DFT results

Formula & Symmetry & System & Functional & Remark & Result \\
\hline
wurtzite AlN & P63mc & interstitial H, charge 0, spin 1/2, about C3v symmetry, nucleus: Al with 4 N at 1.88 to 1.90 Å, 3.69 Å from the atom with the most spin, mean of 3 alike & PBEsol on HSE06 geometries & this charge is never the stable one; the isotropic part lacks core polarization & isotropic ²⁷Al hyperfine coupling a 7.54 MHz; axial ²⁷Al hyperfine coupling b (A∥ = a + 2b) 0.65 MHz \\
gas-phase dissociative ionization e⁻ + ZnH(NHtBu) → Zn(NHtBu) + H⁺ + 2 e⁻ & - & - & B2GP-PLYP-D3(BJ)//ωB97X-D3(BJ) & not checked against measurements & thermochemical threshold energy at 0 K 16.97 eV \\
missing O atom with F added, near the boundary of amorphous HfO$_{2}$ on amorphous InGa$_{3}$Zn$_{2}$O$_{8}$ & - & within non-crystalline InGa$_{3}$Zn$_{2}$O$_{8}$, 0.7 Å from interface no. 1 & DFT-r2SCAN & one site in one model; a nearby site is lower; a lower state of another sort isn't counted; a lower structure may be missing; not checked against measurements & binding energy (positive if bound) relative to interstitial F 5.4 Å into the amorphous InGa3Zn2O8 (Fermi level at the VBM of amorphous InGa3Zn2O8) -0.32 eV; binding energy (positive if bound) relative to interstitial F 5.4 Å into the amorphous InGa3Zn2O8 (Fermi level at mid-gap of amorphous InGa3Zn2O8) 1.12 eV; binding energy (positive if bound) relative to interstitial F 5.4 Å into the amorphous InGa3Zn2O8 (Fermi level at the CBM of amorphous InGa3Zn2O8) 1.12 eV \\
reaction Ni(CO)4* → Ni(CO)3* + CO* on Al/Ni-terminated NiAl(110) precovered with 6.4 CO per nm² & - & periodic surface cell of 0.94 square nanometres & harmonic transition-state theory on optB88-vdW//rev-vdW-DF2 & the same calculation in rev-vdW-DF2 missed its lab check on clean surfaces' barriers; any barrier to entering the layer is left out; may be too fast, as any rise to the separated fragments isn't counted & log10 of the reaction probability per collision from the gas (300 °C, if the layer doesn't block it) -5.4 \\
elementary step CCN* → C2* + N* on the Ni-terminated (100) surface of δ-Ni$_{2}$Si (axes b < a < c) & - & - & harmonic transition-state theory on rev-vdW-DF2 & this method missed its lab check on barriers & log10 of the forward rate constant in s⁻¹ (200 °C) -5.8; log10 of the forward rate constant in s⁻¹ (300 °C) -2.6; log10 of the forward rate constant in s⁻¹ (400 °C) -0.4; log10 of the backward rate constant in s⁻¹ (300 °C, per site at unit coverages) -1.5 \\
4H-SiC & P63mc & interstitial Au, net spin 1 μB at charge +2 and 0 μB at charge +1, in a metastable form at charge +1 & DFT-r2SCAN & such values missed their lab check & relaxation energy (charge +2, from the geometry of charge +1) 0.28 eV; Huang Rhys factor (charge +2, from the geometry of charge +1) 7.2; effective phonon energy (charge +2, along the +2/+1 configuration coordinate) 30 meV; relaxation energy (charge +1, from the geometry of charge +2) 0.29 eV; Huang Rhys factor (charge +1, from the geometry of charge +2) 7.5; effective phonon energy (charge +1, along the +2/+1 configuration coordinate) 31 meV \\
two-atom system of uncharged Mg and Kr in free space & - & spin-polarized (unrestricted), lowest state found & scalar-relativistic r2SCAN & - & net number of unpaired spins (0.2 Å apart) 2; net number of unpaired spins (0.25 Å apart) 2; net number of unpaired spins (0.7 Å apart) 2; net number of unpaired spins (0.8 Å apart) 0.00; net number of unpaired spins (0.9 Å apart) 0.00; net number of unpaired spins (1 Å apart) 0.00 \\
wurtzite-type GaN with zinc substituted on 16.7% and zirconium on 16.7% of the cation sites & - & (0001) thin film under 0% biaxial strain, one quasirandom Ga$_{32}$Zn$_{8}$Zr$_{8}$N$_{48}$ supercell & r2SCAN+rVV10 & - & effective coordination number of N 3.9; mean bond length of N 1.982 Å \\
aqueous conversion of [Co(HPO4)(H2O)5] (octahedral, quartet, ligand bound by 1 phosphoryl O, protonated at phosphoryl O) to [Co(HPO4)(H2O)4] (octahedral, quartet, ligand bound by 2 phosphoryl O, protonated at phosphoryl O) & - & balanced by liquid water; ligand, in any protonation state: phosphate & ωB97M-V/SMD//B3LYP-D4 with no outer waters & not checked against measurements; a structure keeps a stray imaginary mode & standard Gibbs energy change at 25 °C 8.7 kJ/mol \\
amorphous InGaZnO4 & - & O atom (bonded to 2 In and 1 Ga; 2.80 Å from the defect) at an O vacancy holding one H (charge -1; as H on metal; the missing O was bonded to 2 Ga and 1 Zn; nearest metals In at 2.0 Å, In at 2.1 Å, In at 2.4 Å, Ga at 2.8 Å and Ga at 3.5 Å) & DFT-r2SCAN & such values missed their lab check; a learned potential made the glass; it may ionize in a larger cell; metals trap two of the electrons, and in HSE06 such forms are almost never as stable as charge +1 & quadrupole coupling C_Q of ¹⁷O 5.73 MHz; field-gradient asymmetry η 0.50 \\
aqueous conversion of [Mo(OH)4(H2O)2] (distorted octahedral, triplet) to [Mo(OH)4(H2O)] (trigonal bipyramidal, triplet) & - & water gained or lost referenced to the liquid & LC-ωPBE-D3(BJ)/SMD//B3LYP-D4 with no outer waters & not checked against measurements & standard Gibbs energy change at 25 °C -9.7 kJ/mol \\
monoclinic HfO2 & P21/c & Ti on Hf's site next to interstitial H, in its lowest form at each charge & DD-r2SCAN & the pair may not be bound; the supercell may bias an open shell's anisotropy; not checked against measurements & lowest principal value of the elastic dipole (positive if it expands the crystal) (charge -2, Fermi level at the valence band top) -4.4 eV; middle principal value of the elastic dipole (positive if it expands the crystal) (charge -2, Fermi level at the valence band top) 1.5 eV; highest principal value of the elastic dipole (positive if it expands the crystal) (charge -2, Fermi level at the valence band top) 11.0 eV \\
regular Al–O bond near the amorphous Al$_{2}$O$_{3}$/bixbyite In$_{2}$O$_{3}$(001) heterojunction & - & 2.0 Å into the amorphous Al2O3 from interface 2, total charge 0, reaction: Al-O + H2 → Al-H + H-O & DFT-r2SCAN & one path at one site in one model; may include a change elsewhere in the stack; an end point may not be fully relaxed; not checked against measurements & energy of the transition state relative to the neutral site alone and H2 in the gas 2.42 eV; energy of the final state relative to the neutral site alone and H2 in the gas 1.84 eV \\
Cl-substituted H:Si(100)-(2×1) (0.8 Cl/nm² replacing H, originally one H per dimer atom) & - & recoil ejection of SiCl from the surface, individual trajectory after a 9.692 eV surface-normal kick toward the vacuum on SiCl as a whole, linked to the slab by 3 Si–Si bonds, its Si located 1.94 Å below the uppermost atom, 1.18 nm² cell at 0 K & r2SCAN molecular dynamics & - & kinetic energy of the SiCl along the normal (at 116.77 fs) 0.87 eV; kinetic energy of the SiCl along the normal (at 149.77 fs) 0.60 eV \\
wurtzite GaN & P63mc & Ir on Ga's site, net spin 2 μB at charge 0 and 3 μB at charge -1 & HISS & such values missed their lab check & vertical emission energy if radiative (electron capture at charge 0) 0.51 eV; vertical photoionization energy (electron release from charge -1) 1.96 eV; vertical emission energy if radiative (hole capture at charge -1) 2.10 eV; vertical photoionization energy (hole release from charge 0) 3.55 eV \\
gaseous TaC13H31O5, the monomer of Ta2(OiPr)8(OMe)2 & - & from the crystal with space group P-1, 1 formula unit per primitive cell & rev-vdW-DF2 & - & dipole moment 0.71 D; lowest harmonic wavenumber 2 cm-1 \\
third intermediate in the aqueous cleavage of the Y-O bond of YCl2(H2O)-OY(OH)2(H2O) (a cluster model of Y2O3) by HF2⁻ & - & 3 further explicit waters, etchant at 1 mol/L, a path on which the metal first binds the new group; at this point: with the bond whole and a new group other than water on the metal & ωB97M-V/SMD//B3LYP-D4 & - & Y-O Wiberg bond order (bond to the leaving group) 0.22; intrinsic atomic orbital charge on the central Y 1.25 e; intrinsic atomic orbital charge on the leaving O -0.68 e \\
AlMe3 adsorbed on α-cristobalite SiO2(101) with 4.9 OCH3 per nm² & - & coverage 0.61 per nm², reacted: split into AlC2H6 (on O) and C2H6 (with CH3 from the surface, unbound), 1 Al-C bond opened & HSE06-D3//r2SCAN+rVV10 & not checked against measurements; counts from the monomer, though the vapour can be largely dimers; other products may be lower & reactive adsorption energy from the gas (negative if exothermic) -3.18 eV \\
loss of one H atom from adsorbed BH$_{2}$N(CH$_{3}$)$_{2}$ to the Mo(111) surface, leaving BHN(CH$_{3}$)$_{2}$* and H* & - & - & rev-vdW-DF2 & not checked against measurements & reaction energy (each species adsorbed separately) -0.23 eV \\
[Hf(C$_{6}$H$_{6}$O$_{7}$)(H$_{2}$O)$_{5}$]²⁺(aq) & - & dodecahedral, singlet, ligand bound by 1 alcohol OH and 2 carboxyl O, protonated at carboxyl O and coordinated alcohol O; ligand, in any protonation state: citrate & B3LYP-D4/C-PCM with no outer waters & - & O-H bond length of the most positive H 0.971 Å; zero-point energy 670.2 kJ/mol; coordination number of Hf 8 \\
the reaction CH3CH* → CH3C* + H* on Si-terminated NbSi2(10-12) & - & - & optB88-vdW//rev-vdW-DF2 & the same calculation in rev-vdW-DF2 missed its lab check & activation barrier from the adsorbed reactant 0.53 eV \\
interstitial hydrogen in amorphous indium gallium zinc oxide (In:Ga:Zn = 1:1:2) & - & 7-site average, local environment 1 Ga + 1 Zn & DFT-HSE06 & a learned potential made the glass; not checked against measurements; in r2SCAN it would probably ionise first at some sites & lowest single-hop barrier (charge -1, H moves among the metals) 0.72 eV \\
Zn/Ta co-substituted rutile TiO$_{2}$ (1 Zn and 2 Ta per 8 f.u., each replacing one Ti) & - & lowest-energy ordering found, stress-free Imm2 structure, ideal rutile setting with a ≤ b, clamped single-domain response at 0 K & DFT-PBEsol & the same calculation in r2SCAN+rVV10 missed its lab check; functionals disagree on whether it's polar; the cell is polar, so this may be a frozen ferroelectric's response; undoped rutile TiO2 comes out much too soft & permittivity between fields of ±1 MV/cm (along c) 163; polarization induced by 1 MV/cm (along c) 14.34 μC/cm²; energy density stored at 1 MV/cm (along c) 6.49 J/cm³ \\
single Na atom on unsupported graphene with one V_C point defect & - & - & rev-vdW-DF2 on r2SCAN+rVV10 geometries & the same calculation in r2SCAN+rVV10 missed its lab check & binding energy (at its deepest site, against the free atom, positive if bound) 2.10 eV; energy relative to the free atom (at the transition state for passing through) 3.65 eV; energy relative to an adatom on the pristine sheet (at its deepest site) -1.39 eV; energy relative to an adatom on the pristine sheet (at the transition state for passing through) 4.36 eV \\